Compound	Space group	Case	Method	Remark	Result	lab value
Ti4PtAl7	Pmmm	neutral Ti vacancy (next to 10 Al and 2 Ti), 24-atom cell, from the pure elements	r2SCAN	doubtful: it includes the strain energy of another functional's geometry	E_form 2.28 eV	-
Ge₃Pb	P3m1	(112̄0)-oriented surface, 10.5 Å thick layer	PBEsol	-	DOS within ~0.2 eV of E_F 0.321 states/eV per atom	-
AlBN₂	-	(112̄0)-oriented film, ca. 7 Å thick, in the ordered crystal's own setting, outermost Al sites occupied by Ga	optB88-vdW	-	ionization energy 5.47 eV	-
Ge₂O₈SiZr	Cmmm	(100)-oriented surface, 9.3 Å thick layer	r2SCAN	-	surface energy 1.12 J m⁻²	-
LiMg₃	Fm3̄m	-	PBEsol	doubtful	mean nearest-neighbour distance 3.023 Å; average distance d_avg from Li to the 8 nearest atoms 3.023 Å	-
GeO₂	P6₃/mmc	-	PBEsol	-	E_form -1.47 eV per atom	GeO2 (phase not stated): formation enthalpy -551 kJ/mol (298 K)
NbO₈TaW₂	Cmmm	(010)-oriented surface, 10.4 Å thick layer	LDA	-	surface energy 1.65 J m⁻²	-
Ge₂MoSi₄W₂	Imm2	(110)-oriented surface, 9.3 Å thick layer	PBE	-	mean nearest-neighbour distance 2.552 Å; film thickness t from the outermost nuclear positions 8.568 Å; shortest interatomic distance 2.503 Å	-
AuGaAl	I-4m2	neutral Au-on-Ga antisite, under +4.5% of biaxial strain in the (001) plane, 24-atom cell, from the pure elements	rev-vdW-DF2	doubtful: it includes the strain energy of another functional's geometry	E_form 0.41 eV	-
PdSiTi₄	P6̄m2	(112̄0)-oriented surface, 4.5 Å thick layer	PBE	-	mean nearest-neighbour distance 2.610 Å; film thickness t from the outermost nuclear positions 2.686 Å; shortest interatomic distance 2.599 Å	-
AlMoTi₂	Fm3̄m	(110)-oriented surface, 4.4 Å thick layer	PBEsol	-	mean nearest-neighbour distance 2.578 Å; film thickness t from the outermost nuclear positions 2.304 Å; shortest interatomic distance 2.543 Å	-
FePd	P6₃/mmc	(101̄0)-oriented surface, 7.0 Å thick layer	PBEsol	-	total magnetic moment per atom 1.61 μ_B/atom	-
AlAs₃GaIn	P3m1	(112̄0)-oriented surface, 6.2 Å thick layer	PBE	-	surface energy 0.57 J m⁻²	-
As₂CdFeNa₂	P4̄m2	(001)-oriented surface, 7.2 Å thick layer	PBEsol	-	surface energy 0.24 J m⁻²	-
GeSn	F4̄3m	(110)-oriented surface, H-terminated 11.0 Å slab	PBE	-	ionization energy 4.47 eV	-
Ag₃In	I4/mmm	(100)-oriented surface, 8.4 Å thick layer	PBE	doubtful: the k-mesh, or the interpolation on it, may be too coarse	DOS within ~0.2 eV of E_F 0.369 states/eV per atom	-
B1 BrLi	-	-	PBE	-	calculated bandgap 4.91 eV	band gap 7.6 eV (NaCl structure)
InAlS3	R3c	-	PET-MAD-S 1.6 (machine-learned potential)	-	single-crystal elastic constant C44 35.20 GPa; frequency of the highest optical mode at Γ in the computed cell 374.3 1/cm; ν_H 0.295; aggregate compressional wave velocity V_P 5.971 km/s; polycrystalline transverse sound velocity 3.217 km/s; Debye temperature Θ_D from the average sound velocity 397.1 K	-
cubic CaO₃Ti	Pm3̄m	Ti_{Ca}⁰, supercell size: 40 atoms	optB86b-vdW+U	doubtful	net μ_spin per cell 2 μB	-
TaMoS3Se	P3m1	P substituting for S (site 3 of 3), 1 in 12	vdW-DF2	-	DOS within ~0.4 eV of E_F 0.373 states/eV per atom	-
WMoSe2Te2	P-6m2	-	rev-vdW-DF2	-	lattice parameter a 3.412 Å; unit-cell edge length c 13.62 Å	-
BiSSbSeTe	P2/m	-	LDA	-	E_mix (ref. BiSbSe₂Te and BiSbS₂Te, both P2/m) -0.376 meV per atom	-
CaHfPt2	Amm2	(010) surface, 10.1 Å film	LDA	-	DOS within ~0.2 eV of E_F 0.658 states/eV per atom	-
Ge2BiSbTe5	Cm	P substituting for Te (site 4 of 5), 1 in 20	PBEsol	-	lattice parameter a 13.44 Å; length of lattice vector b 6.011 Å; unit-cell edge length c 9.448 Å; mean dopant-site bond length (CN = 5) 2.745 Å; relative variation of the volume per atom -1.663 %	-